We ran r²SCAN + transition-state theory on interstitial H in amorphous Ga-Zn oxide (Ga:Zn = 1:1) (162-atom sample no. 7) (remark: a learned potential made the glass; the activation energy is too high, to judge by measurements) and found that its log₁₀ D_eff (cm² s⁻¹) at 100 °C, accounting for trapping in charge state -1, with the Fermi level at the conduction-band minimum is -17.4, its log₁₀ D_eff (cm² s⁻¹) at 200 °C, accounting for trapping in charge state -1, with the Fermi level at the conduction-band minimum is -14.1, its log₁₀ D_eff (cm² s⁻¹) at 300 °C, accounting for trapping in charge state -1, with the Fermi level at the conduction-band minimum is -12.0 and its log₁₀ D_eff (cm² s⁻¹) at 400 °C, accounting for trapping in charge state -1, with the Fermi level at the conduction-band minimum is -10.5.
We ran PBEsol ΔSCF on r²SCAN geometries on the Re–Cl complex (Re_W–Cl_Se) in 2H-WSe₂ (P6₃/mmc, hexagonal) (2H polytype, at the measured lattice, charge 0, atom: Cl with 2 W at 2.50 Å, 2 Se at 3.05 Å and 1 Re at 3.15 Å, part of the defect) (remark: such values missed their lab check, which had only other elements) and found that its Cl 2p core-level shift with respect to Cl_Se in the +1 charge state is -1.95 eV.
When the reaction O-H* + O-GaCl2* → (O)2GaCl* + HCl (later ligand exchange; following O-H* + GaCl3 → O-GaCl2* + HCl; the grafted Ga is bonded to one O and one OH of the surface) on amorphous SiO₂ with a surface OH density of 4.1 nm⁻² (1.45 nm² supercell) is calculated with RPBE//r²SCAN+rVV10 (remark: not checked against measurements; one patch of a glass that a learned potential made), the ΔE (reaction, separated products, best site found) is 1.57 eV.
We ran r²SCAN-D4//ωB97X-D3(BJ) on the gas-phase ion-pair formation e⁻ + WCl5(OSiMe3) → WCl5⁻ + OSiMe3⁺ (rearranged) + e⁻ (remark: not checked against measurements) and found that its thermodynamic energy threshold E_thr at 0 K is 6.70 eV.
We ran optB88-vdW on rev-vdW-DF2 geometries on an ordered monolayer of the sulfonic acid C8H18O3S (R-SO3H → RSO3* + ½ H2, R = octyl) on Au(111) (clean surface) (coverage 4.58 molecules nm⁻², 1 per surface cell) (remark: not checked against measurements; noisy by about 0.05 eV; without the herringbone reconstruction) and found that its bare-substrate work function is 5.46 eV.
We ran HSE on Ga on Al's site next to La on Al's site in alpha-Al2O3 (R-3c) (charge -1, spin 1/2, about C1 symmetry, nucleus: O with 3 Al at 1.79 to 1.91 Å and 1 Ga at 2.00 Å, 2.0 Å from the atom with the most spin) (remark: this charge is never the stable one) and found that its isotropic part of the ¹⁷O hyperfine tensor is -139 MHz, its anisotropic ¹⁷O hyperfine coupling constant b (A∥ = a + 2b) is -15.0 MHz, its nuclear quadrupole coupling constant of ¹⁷O is 1.76 MHz, its electric field gradient asymmetry parameter is 0.70, its integrated spin magnetization in the atom's Voronoi volume is 0.099 electrons and its N_s↑ − N_s↓ in the atom's PAW sphere is 0.015 electrons.
We ran r²SCAN+rVV10 on the band of the C-H stretch of CH3 bonded to C (the 2nd highest in wavenumber of 3 such; one mode per cell) at the reacting site after the step Cu(acac)2 → Cu(acac)* + acac* on bare (0001)-oriented Ru (cell area 1.0 nm²) (remark: not checked against measurements; the product may have lower forms) and found that its integrated IR absorption intensity per cell, polarised along the surface normal is 1.1 km/mol.
When an O atom (bonded to 2 In and 2 Zn; 2.75 Å from the defect) at an O vacancy holding one H (charge +1; as H on metal; the missing O was bonded to 2 In and 2 Zn; nearest metals In at 1.9 Å, Zn at 2.0 Å, Zn at 2.4 Å, In at 2.6 Å and Ga at 3.5 Å) in amorphous mixed oxide of indium, gallium and zinc in the atomic proportions 5:1:3 is calculated with LAK on r²SCAN geometries (remark: such values missed their lab check; a learned potential made the glass), the NQCC C_Q for ¹⁷O is 2.43 MHz.
When In on Hf's site next to Lu on Hf's site in monoclinic HfO2 (P21/c) (net spin 0 μB at charge 0 and 1 μB at charge -1) is calculated with HISS (remark: one charge is never the lowest (negative U); the carrier changes its orbital on the way; one vibration describes it poorly; the host also self-traps holes; from an extrapolated curve; such barriers missed their lab check, and real ones can be far lower), the Marcus barrier for valence-band hole capture by the -1 charge state is 0.22 eV.
When interstitial hydrogen near the interfaces of SiO₂ with the two polar faces of Al₀.₂₅Ga₀.₇₅N (1.5 Å into amorphous SiO₂ from interface 1 (metal-polar Al₀.₂₅Ga₀.₇₅N(0001)/SiO₂), bonded to 1 N at charge +1 and to 1 Al at charge -1) is calculated with r²SCAN (remark: one site in one model; its depth differs with its charge; the same calculation in HSE06 missed its lab check), the energy of the +1/-1 transition level relative to the valence-band edge of Al₀.₂₅Ga₀.₇₅N is 1.88 eV.
We ran ωB97M-V//r²SCAN+rVV10 on the reaction Hf(NMe2)3* + F* + HNMe2(g) → Hf(NMe2)4* + HF(g) at a top Hf atom (originally bonded to 6 F) on amorphous form of HfOF₂ (1.39 nm² surface cell) (remark: not checked against measurements; one site of one small amorphous model) and found that its ΔE of ligand uptake is 1.51 eV.
We ran CCSD(T)//ωB97X-D3(BJ) on the protolytic elimination of HI from Hf(OH)₂I₂ + H₂O to form Hf(OH)₃I in the gas phase (remark: the same calculation in ωB97M-V missed its lab check on transition metals' reaction enthalpies) and found that its 298 K reaction enthalpy is 15.3 kJ/mol.
We ran DD-RSH-CAM on Br on the S site (Br_S) in zinc-blende CdS (F-43m, cubic) and found that its d_NN(Br–Cd) at q = +1 is 2.81 angstrom and its off-centre displacement of the Br atom at charge +1 is 0.00 angstrom.
We ran ωB97M-V//ωB97X-D3(BJ) on the gas-phase dissociative electron attachment e⁻ + Mn(NH2)(CO)3 → Mn(NH2)(CO)2⁻ + CO (remark: not checked against measurements; unsure, as CCSD(T) disagrees; the double hybrid and the other functionals disagree; a ground state's spin is unsure; spin-contaminated) and found that its thermodynamic energy threshold E_thr at 0 K is -0.29 eV.
When an ordered monolayer of the silanetriol C12H28O3Si (O-H* + R-Si(OH)3 → O-Si(OH)2R* + H2O, R = dodecyl) on Si(111), with one OH on each top Si atom (coverage 3.91 molecules nm⁻², 2 per surface cell) is calculated with rev-vdW-DF2 (remark: not checked against measurements; the silanes aren't cross-linked), the grafting energy per molecule from the vapour onto the ungrafted surface (favourable when negative) is -1.77 eV and the area-normalised energy of reaction between the uncoated substrate and the vapour (negative when exothermic) is -6.9 eV/nm².
When an O atom (bonded to 3 In; 3.33 Å from the defect) at interstitial H (charge -1; as H on metal; nearest metals In at 1.9 Å, In at 2.0 Å, In at 2.8 Å, Zn at 3.0 Å and In at 3.2 Å) in In-Zn-O in the amorphous phase (In:Zn at. ratio 5:1) is calculated with r²SCAN (remark: not checked against measurements; a learned potential made the glass; usually not the lowest form at this charge; includes a lasting rearrangement of the glass; without the cell's charged background, about 0.2 eV higher per unit of positive charge; with the core hole its sign may differ), the initial-state O 1s core-level shift (CLS) from the mean O binding energy in the defect-free film is -0.87 eV and the change in the atom's initial-state O 1s binding energy on introducing the defect is -0.12 eV.
When an In atom (with a share of the trapped electrons; neighbours O at 2.10, 2.32, 2.35, 2.39 and 2.47 Å; nearest metal Zn at 2.72 Å; 2.86 Å from the defect) at interstitial H (charge -1; as a hydroxyl; nearest metals Zn at 2.6 Å, In at 2.7 Å, Ga at 2.8 Å, In at 2.9 Å and In at 2.9 Å) in amorphous mixed oxide of indium, gallium and zinc in the atomic proportions 5:1:6 is calculated with LAK ΔSCF on r²SCAN geometries (remark: not checked against measurements; a learned potential made the glass; it may ionize in a larger cell; metals trap two of the electrons, and in HSE06 such forms are almost never as stable as charge +1; without the cell's charged background, about 0.2 eV higher per unit of positive charge), the In 3d core-level binding energy shift relative to the In average in the defect-free film is -0.57 eV.
When OH⁻ attack on Si(SiH₃)₃-H (a cluster representing silicon) with Si–H cleavage in water (plus 6 explicit H2O, etchant conc. 1 M, proceeding associatively) is calculated with LC-ωPBE-D3(BJ)/SMD//B3LYP-D4 (remark: this method missed its lab check; the change with temperature is unreliable), the log10 of the Eyring rate constant per bond (s⁻¹) at 80 °C and 1 M etchant is -1.2.
We ran r²SCAN+rVV10//rev-vdW-DF2 on the reaction SiBrI* → SiI* + Br* on Mo/Si-terminated tetragonal MoSi2(110) (remark: not checked against measurements) and found that its reaction energy at infinite separation of the adsorbed species is -0.25 eV.
We ran r²SCAN+rVV10 on a neutral B atom on Al's site in H-covered AlN(0001)-2×2 with N adatoms (1.00 nm² cell) (remark: includes a rearrangement of the surface; the dopant has lost some of that site's bonds) and found that its Bader charge of the B atom (in the top atomic layer (a site that bears an adatom)) is 2.24 e and its net atomic charge of B from Bader analysis, third layer is 2.25 e.
When Pca2₁ HfO₂ with 6.25% Gd on cation sites, compensated by vacancies on 1.56% of O sites (ε_xx = ε_yy = 0% referred to the polar phase's (001) plane, this phase's own lowest-energy orientation, one SQS realization, Hf₃₀Gd₂O₆₃) is calculated with r²SCAN+rVV10, the mean net Bader charge of Gd is 2.20 e, the mean net Bader charge of Hf is 2.73 e and the mean net Bader charge of O is -1.37 e.
We ran r²SCAN+rVV10 on H₂ adsorbate on the (110) face of fluorinated rutile SnO₂, 4.7 terminal F/nm² and 4.7 bridging F/nm² (molecular adsorption, coverage 0.78 nm⁻²) and found that its closest-contact distance between adsorbate H and surface F atoms not bonded to each other is 2.71 angstrom and its largest change in d(H–H) from the free to the adsorbed molecule is 0.003 angstrom.
We ran HSE06 on r²SCAN geometries on an O atom (bonded to 2 Ga and 1 Zn; 2.51 Å from the defect) at an O vacancy holding one H (charge -1; as H on metal; the missing O was bonded to 3 Ga; nearest metals Ga at 1.6 Å, Ga at 1.7 Å, Ga at 2.2 Å, Zn at 3.3 Å and Ga at 3.5 Å) in Ga-Zn-O in the amorphous phase (Ga:Zn at. ratio 2:1) (remark: such values missed their lab check; a learned potential made the glass; metals trap two of the electrons; the sign means little, as η is near 1) and found that its NQCC C_Q for ¹⁷O is 5.36 MHz.
When gaseous Co(cod) (name: (1,5-cyclooctadiene)cobalt) is calculated with ωB97M-V//ωB97X-D3(BJ) (remark: not checked against measurements; the ion is at best metastable; spin-contaminated; a ground state's spin is unsure), the adiabatic electron affinity (AEA) is -0.01 eV.